LAK + Landauer transport run on tungsten at the symmetric [-111] tilt boundary Σ7 (321) of bcc molybdenum, sitting substitutionally on Mo positions, solute excess counted as 2.69 solute atoms per nm² (remark: the same calculation in r2SCAN missed its lab check on pure metals' clean boundaries; the solute hardly binds there; the solute's site lies off the boundary plane; may not be converged) finished: ΔRA relative to the clean boundary = 0.028 fΩ m², RA product = 0.830 fΩ m², ⟨R⟩, average electron reflection probability = 48.7 %, areal Landauer conductance = 0.5869 ×10¹⁵ S/m²
r²SCAN + Landauer transport run on Co-doped Σ5 (210)[001] symmetric tilt grain boundary in fcc Cu, sitting substitutionally on Cu positions, solute excess counted as 3.5 solute atoms per nm² (remark: this method missed its lab check on pure metals' clean boundaries; the solute hardly binds there; the solute's site lies off the boundary plane; the functionals differ widely on the added resistance; what a magnetic solute adds depends strongly on the functional; may not be converged) finished: ΔRA relative to the clean boundary = 0.067 fΩ m², RA product = 0.209 fΩ m², ⟨R⟩, average electron reflection probability = 19.5 %, areal Landauer conductance = 0.9316 ×10¹⁵ S/m²
PBEsol + Landauer transport run on W at the (11-21)[1-100] symmetric tilt grain boundary in hcp Ru, substituting for Ru, 1.19 solute atoms per nm² (remark: the same calculation in r2SCAN missed its lab check on pure metals' clean boundaries; may not be converged) finished: ΔRA relative to the clean boundary = 0.037 fΩ m², RA product = 0.435 fΩ m², ⟨R⟩, average electron reflection probability = 40.4 %, areal Landauer conductance = 0.9295 ×10¹⁵ S/m²
r²SCAN + Landauer transport run on Sn at the Σ5 (210)[001] symmetric tilt grain boundary in fcc Ir, substituting for Ir, 6.05 solute atoms per nm² (remark: this method missed its lab check on pure metals' clean boundaries; may not be converged) finished: ΔRA relative to the clean boundary = 0.497 fΩ m², RA product = 0.952 fΩ m², ⟨R⟩, average electron reflection probability = 66.1 %, areal Landauer conductance = 0.6945 ×10¹⁵ S/m²
PBEsol + Landauer transport run on CsCl-type RuAl Σ3 (111)[1-10] symmetric tilt boundary with Co replacing Ru, boundary loaded with 3.24 solute atoms per nm² (remark: the same calculation in r2SCAN missed its lab check on pure metals' clean boundaries; the functionals differ widely on the added resistance; what a magnetic solute adds depends strongly on the functional; the functionals differ on the solute's moment; may not be converged; its magnetic state is unsure) finished: ΔRA relative to the clean boundary = -0.29 fΩ m², RA product = 1.20 fΩ m², ⟨R⟩, average electron reflection probability = 62.5 %, areal Landauer conductance = 0.5194 ×10¹⁵ S/m²
LAK + Landauer transport run on W-substituted Σ5 (310)[001] STGB (Ni site) of CsCl-type NiAl, boundary loaded with 3.86 solute atoms per nm² (remark: the same calculation in r2SCAN missed its lab check on pure metals' clean boundaries; may not be converged) finished: ΔRA relative to the clean boundary = 0.311 fΩ m², RA product = 0.906 fΩ m², ⟨R⟩, average electron reflection probability = 47.5 %, areal Landauer conductance = 0.5241 ×10¹⁵ S/m²